Simulation summary

When neutral V(As) in ordered InP0.5As0.5 in No. 115 (cell size N_atoms = 32) is calculated with revPBE+D3(BJ) (remark: doubtful), the net spin magnetic moment per cell is 0.460 μ_B and the largest on-site spin moment is 0.054 μ_B.

When Ni(Al) in ordered Ga0.5Al0.5P in No. 160 (1 in every 7 substituted) is calculated with LDA (remark: doubtful: the moment doesn't fit the electron count, so bands are partly filled on this k-mesh), the net spin magnetic moment per cell is 2.777 μ_B and the largest on-site spin moment is 1.094 μ_B.

We ran GGA-PBEsol on a neutral C vacancy (site 2 of 2) in HfC in P63mc (32-atom cell) (remark: doubtful: the moment doesn't fit the electron count, so bands are partly filled on this k-mesh) and found that its net spin magnetic moment per cell is 0.595 μ_B and its largest on-site spin moment is 0.038 μ_B.

We ran GGA-PBEsol on neutral F(i) in alpha-BeSO4 (cell size N_atoms = 30) and found that its net spin magnetic moment per cell is 1 μ_B and its largest on-site spin moment is 0.160 μ_B.

When neutral F(i) in Ge2BiSbTe5 in No. 8 (cell size N_atoms = 36) is calculated with LDA, the net spin magnetic moment per cell is 0.910 μ_B and the largest on-site spin moment is 0.185 μ_B.

We ran PBE+D3 on Zn(Al) in Ga5AlP6 in No. 156 (1 in every 4 substituted) (remark: doubtful: a missing or small moment may come from starting with too little spin, or none) and found that its net spin magnetic moment per cell is 0.000 μ_B and its largest on-site spin moment is 0.000 μ_B.

We ran SCAN on Pb(Ga) in InGaAlN3 in No. 156 (1 in every 4 substituted) (remark: doubtful) and found that its net spin magnetic moment per cell is 0.125 μ_B and its largest on-site spin moment is 0.021 μ_B.

When neutral Li(i) in HfZrSi2O8 in No. 119 (cell size N_atoms = 36) is calculated with WC (remark: doubtful), the net spin magnetic moment per cell is 0.110 μ_B and the largest on-site spin moment is 0.295 μ_B.

When Ga(Sn) in SnGe9Si2 in No. 156 (1 in every 4 substituted) is calculated with LDA (remark: doubtful: the moment doesn't fit the electron count, so bands are partly filled on this k-mesh), the net spin magnetic moment per cell is 0.608 μ_B and the largest on-site spin moment is 0.049 μ_B.

We ran revPBE+D3(BJ) on Al(Si) (site 2 of 2) in coesite (SiO2) (1 in every 8 substituted) and found that its net spin magnetic moment per cell is 1 μ_B and its largest on-site spin moment is 0.243 μ_B.

We ran GGA-PBE on a neutral Li interstitial in CdSnMoO6 in P312 (27-atom cell) (remark: doubtful) and found that its net spin magnetic moment per cell is 0.333 μ_B and its largest on-site spin moment is 0.097 μ_B.

We ran HSE on neutral V(Sc) (site 3 of 3) in Sc3GaAlN5 in No. 8 (cell size N_atoms = 30) (remark: doubtful) and found that its net spin magnetic moment per cell is 1 μ_B.

We ran PBE+D3(BJ) on neutral Ga(Te) in ordered GaTe0.5Se0.5 in No. 187 (cell size N_atoms = 32) (remark: doubtful: the moment doesn't fit the electron count, so bands are partly filled on this k-mesh) and found that its net spin magnetic moment per cell is 0.676 μ_B and its largest on-site spin moment is 0.091 μ_B.

We ran r²SCAN on a neutral B vacancy in SrB6 in Pm-3m (56-atom cell) (remark: doubtful: the moment doesn't fit the electron count, so bands are partly filled on this k-mesh) and found that its net spin magnetic moment per cell is 1.294 μ_B and its largest on-site spin moment is 0.276 μ_B.

When neutral Lu(i) in LuScSi2O7 in No. 5 (cell size N_atoms = 33) is calculated with GGA-PBEsol, the net spin magnetic moment per cell is 1 μ_B and the largest on-site spin moment is 0.119 μ_B.

We ran LDA on neutral V(Al) (site 2 of 5) in InAl5N6 in No. 156 (cell size N_atoms = 48) (remark: doubtful: the moment doesn't fit the electron count, so bands are partly filled on this k-mesh) and found that its net spin magnetic moment per cell is 1.609 μ_B and its largest on-site spin moment is 0.332 μ_B.

We ran PBE+D3(BJ) on Fe(Mo) (next to 6 Se) in W2Mo2S3Se5 in No. 156 (1 in every 6 substituted) (remark: doubtful: the moment doesn't fit the electron count, so bands are partly filled on this k-mesh) and found that its net spin magnetic moment per cell is 1.885 μ_B and its largest on-site spin moment is 1.353 μ_B.

We ran GGA-PBE on a neutral O interstitial in Ba2MnO3 in C2/c (24-atom cell) (remark: not the ground state) and found that its net spin magnetic moment per cell is 18 μ_B and its largest on-site spin moment is 3.661 μ_B.

We ran RPBE on neutral As(In) (site 2 of 2) in ordered In0.5Ga0.5As in No. 160 (cell size N_atoms = 32) (remark: doubtful) and found that its net spin magnetic moment per cell is 0.141 μ_B and its largest on-site spin moment is 0.036 μ_B.

When Sb(Te) in a sheet of WTe2 (7.14% Sb-doped, at an in-plane biaxial strain of +1%) is calculated with LDA (remark: doubtful), the net spin magnetic moment per cell is 0.007 μ_B and the largest on-site spin moment is 0.001 μ_B.

We ran PBE+D3(BJ) on a neutral Sb vacancy in SbOBr in P4/nmm (24-atom cell) (remark: doubtful) and found that its net spin magnetic moment per cell is 0.289 μ_B and its largest on-site spin moment is 0.030 μ_B.

When neutral Cr(Au) in AuCrO2 in No. 166 (cell size N_atoms = 28) is calculated with r²SCAN, the net spin magnetic moment per cell is 26 μ_B and the largest on-site spin moment is 3.982 μ_B.

We ran LDA on neutral V(Al) in ordered In0.5Al0.5N in No. 156 (cell size N_atoms = 36) and found that its net spin magnetic moment per cell is 2.955 μ_B and its largest on-site spin moment is 0.700 μ_B.

We ran LDA on neutral V(Ge) (site 3 of 5) in ordered Ge2.5Si0.5N4 in No. 6 (cell size N_atoms = 28) and found that its net spin magnetic moment per cell is 4 μ_B and its largest on-site spin moment is 0.561 μ_B.